Calculated properties

Experimentally, InGaP2 (phase not stated) has a band gap of 1.8 eV. With r2SCANh, we obtain for InGaP2 in Cmmm a calculated energy gap of 2.0 eV.
Calculations on the CsLuTe2(11-20) surface in R-3m, No. 166 (film thickness 8.8 Å) with EV93 yield an ionisation energy of 3.9 eV.